Calculated properties

Crystal & Space group & Case & Functional & Remark & Result \\
\hline
Y$_{2}$CuS$_{2}$Te$_{2}$O$_{14}$ & P$\bar{1}$ & Se$_\text{S}$, substitution level 1/6 & r2SCAN+rVV10 & - & total spin moment m$_{s}$ of the cell 3 μB; maximum local spin moment 0.700 μB \\
GeSi$_{13}$ & R3 & Si$_\text{i}^{0}$, 28-atom simulation cell & DFT-HSE06 & - & calculated occupied-unoccupied gap 0.043 eV \\
MoIr7 & Fm-3m & neutral Ir vacancy (next to 10 Ir and 2 Mo), 32-atom cell, Ir-rich & rMS-RPBEl & doubtful: it includes the strain energy of another functional's geometry & formation enthalpy 2.76 eV \\
KLi$_{2}$SbSe$_{4}$ & I$\bar{4}$2m & Bi$_\text{Se}$, substitution level 1/16 & DD-RSH-CAM & - & maximum local spin moment 0.285 μB \\
Sr$_{4}$PbO$_{5}$ & I4 & Cu$_\text{i}^{0}$, 30-site supercell, all Δμ = 0 relative to the elemental phases & DFT-r2SCAN & - & formation enthalpy 4.06 eV \\
MgBiS$_{2}$Br & - & (100) surface slab, ca. 13 Å thick, in the ordered crystal's own setting, outermost Bi sites occupied by Sb & HISS & - & EA 4.21 eV \\
Mg$_{3}$Sc$_{4}$Al & P4/mmm & (110) surface plane, thickness t = 12.3 Å & DFT (LDA) & - & mean density of states in a window of roughly ±0.2 eV centred on E$_{F}$ 1.301 states/eV per atom \\
Sn$_{4}$S$_{3}$Se$_{3}$Te$_{2}$ & Pm & - & r2SCAN+D3(BJ) & - & unit-cell edge length a 6.611 Å; cell parameter along the b axis 3.824 Å; lattice parameter c 12.60 Å \\
Pd$_{5}$Sn & R32 & H$_\text{i}^{0}$, 24-atom simulation cell & DFT-HSE06 & - & mean density of states in a window of roughly ±0.4 eV centred on E$_{F}$ 0.398 states/eV per atom \\
ZrNH & F$\bar{4}$3m & (110) surface plane, thickness t = 7.0 Å & r2SCAN+SOC & - & calculated bandgap 1.98 eV \\
Y$_{6}$Al$_{2}$N & Fm$\bar{3}$m & (111) surface plane, thickness t = 11.0 Å & DFT-r2SCAN & - & surface energy γ 1.10 J/m2 \\
Zr$_{2}$TiN & Immm & (100) surface plane, thickness t = 6.6 Å & DFT (LDA) & doubtful: it includes the strain energy of another functional's geometry & surface energy γ 2.54 J/m2 \\
Sn$_{4}$PtS$_{5}$Se$_{5}$ & Cm & - & r2SCAN+D3(BJ) & - & average layer spacing d$_{avg}$ 6.031 Å \\
Ti$_{2}$CuNiAl$_{10}$ & Pm & - & DFT-PBEsol & - & calculated density 3.780 g/cm^3; average nearest-neighbor distance 2.686 Å; unit-cell edge length a 4.894 Å; cell parameter along the b axis 2.789 Å; lattice parameter c 15.78 Å; angle between the a and c axes of the conventional cell 95.73 degrees \\
Y$_{3}$ZnGa$_{2}$ & P$\bar{3}$m1 & Va$_\text{Y}^{0}$ (next to 5 Ga and 3 Zn), 36-atom simulation cell & DFT-r2SCAN & - & mean density of states in a window of roughly ±0.4 eV centred on E$_{F}$ 0.572 states/eV per atom \\
ZrCd$_{3}$ & Pm$\bar{3}$m & (111) surface plane, thickness t = 12.5 Å & TM & - & electron work function 3.74 eV \\